Task: estimate the SevenNet-0 (machine-learned potential) result for TiNb5W2Co4 (space group I4/mmm, #139).
Answer: formation energy from the elements -0.11 eV/atom

Task: estimate the r²SCAN result for a neutral Pd interstitial in Pd3AuSn2Sb6 (space group R-3, #148) (simulation box of 24 atoms).
Answer: max. displacement of host atoms 0.697 Å

Q: What does BLYP give for SrPdGa4 (space group Cmcm, #63) (remark: doubtful: it includes the strain energy of another functional's geometry)?
A: The formation energy from the elements is -0.40 eV/atom.

Q: What does MS1 give for InGaTe3 (100) (space group C2, #5) (6.4 Å thin film) (remark: doubtful: it includes the strain energy of another functional's geometry)?
A: The surface energy σ is 0.18 J/m^2.

Task: estimate the r2SCAN+rVV10 result for Cu at the Co position in Zr2Co6B (space group Fm-3m, #225) (1 in every 24 substituted).
Answer: DOS near EF (about ±0.4 eV) 0.413 states/eV per atom, spin polarization near EF -51.71 %, total magnetic moment per cell 9.453 μ_B and maximum local spin moment 0.917 μ_B

Q: What does PBEsol give for AuInSTe (space group Cm)?
A: The computed bandgap is 0.00 eV.

Q: What does r²SCAN give for the (001) surface of protactinium tetrachloride (PaCl4) (space group I41/amd, #141) (11.2 Å thin film) (remark: doubtful: it includes the strain energy of another functional's geometry)?
A: The surface energy σ is 0.24 J/m^2.

Q: What does HISS give for the (10-10) surface of Y6AlTe2 (space group P-62m) (7.1 Å film) (remark: doubtful: it includes the strain energy of another functional's geometry)?
A: The surface energy σ is 0.67 J/m^2.

Q: What does optB88-vdW give for ordered Mg0.2Cd0.4Hg0.4Te (010) (space group Imm2, #44) (6.9 Å thin film) (remark: doubtful: it includes the strain energy of another functional's geometry)?
A: The surface energy σ is 0.37 J/m^2.

Q: What does r²SCAN give for TiCo (space group Pnma)?
A: The mean atomic volume is 13.0 Å3/atom.

Task: estimate the PBEsol result for a neutral Ir vacancy in Mg3Y4Ir (space group P4/mmm) (32-atom cell, from the pure elements).
Answer: formation energy 1.86 eV

Q: What does r²SCAN give for the (0001) surface of V (space group Im-3m) (10.6 Å film)?
A: The E_vac − EF is 3.91 eV.
In the lab, V (Im-3m) shows a work function of 4.12 eV (thermionic).

Q: What does HISS+SOC give for a film with its surfaces parallel to the (100) planes of Ta2WMo6 (roughly 12 angstroms thick, using the ordered phase's crystallographic axes)?
A: The computed bandgap is 0.00 eV.

Q: What does PBEsol give for a neutral Cd vacancy (next to 1 S and 3 Se) in ordered Cd0.4Zn0.6S0.6Se0.4 (space group Cm, #8) (30-atom cell, chemical potentials of the pure elements) (remark: doubtful)?
A: The formation energy is 2.63 eV.

Task: estimate the HSE06 result for CaNbSn (space group I4/mmm, #139).
Answer: computed bandgap 0.00 eV

Q: What does r²SCAN give for P at the O position in molybdenum dioxide (MoO2) (space group Fm-3m, #225) (1 in every 32 substituted)?
A: The lattice parameter a is 4.968 Å, the ⟨dNN⟩ (dopant site, 4-fold coordination) is 2.289 Å and the per-atom volume change ΔV/V0 is 2.722 %.